Computed values

Crystal, Symmetry, Theory, Result
V4ZnInC2, P-6m2, r2SCAN meta-GGA, magnitude of e²qQ/h at the In site 363 MHz; highest ν_NQR(In) 60.5 MHz; electric field gradient Vzz at C 0.14 ×10²¹ V/m²; ηQ(C) 0.00
Na2TaNbSe4, P-6m2, r2SCAN meta-GGA, magnitude of e²qQ/h at the Ta site 716 MHz; highest ν_NQR(Ta) 153 MHz; electric field gradient Vzz at Nb -3.90 ×10²¹ V/m²; ηQ(Nb) 0.00; magnitude of e²qQ/h at the Nb site 30.2 MHz; highest ν_NQR(Nb) 5.03 MHz
MnPdCu6, P-6m2, r2SCAN meta-GGA, magnitude of e²qQ/h at the Pd site 28.9 MHz; highest ν_NQR(Pd) 8.66 MHz
Na3NbOF6, P212121, r2SCAN meta-GGA, magnitude of e²qQ/h at the O site 2.65 MHz; highest ν_NQR(O) 0.795 MHz
Na2Cu2PoO6, C2/m, r2SCAN+U, magnitude of e²qQ/h at the Cu site 73.0 MHz; highest ν_NQR(Cu) 36.6 MHz; electric field gradient Vzz at Po 20.3 ×10²¹ V/m²; ηQ(Po) 0.98
Sr2Rh5As4, Fmmm, r2SCAN meta-GGA, magnitude of e²qQ/h at the As site 77.3 MHz; highest ν_NQR(As) 39.7 MHz
Mg2NbCo5B2, P4/mbm, r2SCAN meta-GGA, magnitude of e²qQ/h at the Nb site 24.8 MHz; highest ν_NQR(Nb) 4.13 MHz; electric field gradient Vzz at B -0.34 ×10²¹ V/m²; ηQ(B) 0.07; magnitude of e²qQ/h at the B site 0.331 MHz; highest ν_NQR(B) 0.166 MHz
NaLiCaBr4, Imma, r2SCAN+rVV10, magnitude of e²qQ/h at the Li site 0.038 MHz; highest ν_NQR(Li) 0.021 MHz; electric field gradient Vzz at Ca -0.96 ×10²¹ V/m²; ηQ(Ca) 0.10; magnitude of e²qQ/h at the Ca site 0.947 MHz; highest ν_NQR(Ca) 0.203 MHz
Ba2PdPt3, R-3m, r2SCAN meta-GGA, magnitude of e²qQ/h at the Pd site 221 MHz; highest ν_NQR(Pd) 66.2 MHz
Mn2HfTaO8, Cmmm, r2SCAN+U, magnitude of e²qQ/h at the Hf site 1109 MHz; highest ν_NQR(Hf) 221 MHz; electric field gradient Vzz at Ta -15.8 ×10²¹ V/m²; ηQ(Ta) 0.94; magnitude of e²qQ/h at the Ta site 1208 MHz; highest ν_NQR(Ta) 234 MHz
CaCoRhB2, I-4m2, r2SCAN meta-GGA, magnitude of e²qQ/h at the Co site 16.1 MHz; highest ν_NQR(Co) 3.45 MHz; electric field gradient Vzz at Rh 11.1 ×10²¹ V/m²; ηQ(Rh) 0.00; electric field gradient Vzz at B 1.18 ×10²¹ V/m²; ηQ(B) 0.04
Hf2NiAl8, P4/mmm, r2SCAN meta-GGA, magnitude of e²qQ/h at the Ni site 8.67 MHz; highest ν_NQR(Ni) 4.33 MHz
K3PtHS2O6Cl2, Cmc21, r2SCAN meta-GGA, magnitude of e²qQ/h at the S site 12.7 MHz; highest ν_NQR(S) 6.60 MHz; electric field gradient Vzz at Cl 15.3 ×10²¹ V/m²; ηQ(Cl) 0.22; magnitude of e²qQ/h at the Cl site 30.3 MHz; highest ν_NQR(Cl) 15.3 MHz
K7SrGd2B15O30, R32, r2SCAN meta-GGA, magnitude of e²qQ/h at the Gd site 275 MHz; highest ν_NQR(Gd) 137 MHz
SrCu2O2, I41/amd, r2SCAN meta-GGA, magnitude of e²qQ/h at the Cu site 51.9 MHz; highest ν_NQR(Cu) 27.1 MHz; electric field gradient Vzz at O -3.56 ×10²¹ V/m²; ηQ(O) 0.52; magnitude of e²qQ/h at the O site 2.20 MHz; highest ν_NQR(O) 0.631 MHz
(C2H6OS)(CH2Cl2), P-1, r2SCAN+rVV10, magnitude of e²qQ/h at the S site 33.3 MHz; highest ν_NQR(S) 16.9 MHz
LaBi2O6, P-31m, r2SCAN meta-GGA, magnitude of e²qQ/h at the Bi site 131 MHz; highest ν_NQR(Bi) 21.8 MHz; electric field gradient Vzz at O 9.82 ×10²¹ V/m²; ηQ(O) 0.83; magnitude of e²qQ/h at the O site 6.08 MHz; highest ν_NQR(O) 1.65 MHz
HfNbAl6, P4/mmm, r2SCAN meta-GGA, magnitude of e²qQ/h at the Nb site 68.8 MHz; highest ν_NQR(Nb) 11.5 MHz
BaSr2Ga2, P4/mbm, r2SCAN meta-GGA, magnitude of e²qQ/h at the Sr site 41.4 MHz; highest ν_NQR(Sr) 6.90 MHz; electric field gradient Vzz at Ga -6.52 ×10²¹ V/m²; ηQ(Ga) 0.67; magnitude of e²qQ/h at the Ga site 27.0 MHz; highest ν_NQR(Ga) 14.4 MHz
Ca3MgMnO6, R-3c, r2SCAN+U, magnitude of e²qQ/h at the Mg site 7.63 MHz; highest ν_NQR(Mg) 2.29 MHz; electric field gradient Vzz at Mn -0.62 ×10²¹ V/m²; ηQ(Mn) 0.00; magnitude of e²qQ/h at the Mn site 4.93 MHz; highest ν_NQR(Mn) 1.48 MHz
Co5Zn2AlB2, P4/mbm, r2SCAN meta-GGA, magnitude of e²qQ/h at the Al site 0.303 MHz; highest ν_NQR(Al) 0.091 MHz; electric field gradient Vzz at B 0.42 ×10²¹ V/m²; ηQ(B) 0.64; magnitude of e²qQ/h at the B site 0.415 MHz; highest ν_NQR(B) 0.221 MHz
BaPuTiO6, P-31c, r2SCAN+U, magnitude of e²qQ/h at the Ti site 1.70 MHz; highest ν_NQR(Ti) 0.364 MHz; electric field gradient Vzz at O 3.04 ×10²¹ V/m²; ηQ(O) 0.81; magnitude of e²qQ/h at the O site 1.88 MHz; highest ν_NQR(O) 0.514 MHz
La4OS4Cl2, Cmc21, r2SCAN meta-GGA, magnitude of e²qQ/h at the Cl site 4.04 MHz; highest ν_NQR(Cl) 2.04 MHz
La2CuGaSe5, Cmc21, r2SCAN+rVV10, magnitude of e²qQ/h at the Ga site 10.9 MHz; highest ν_NQR(Ga) 6.19 MHz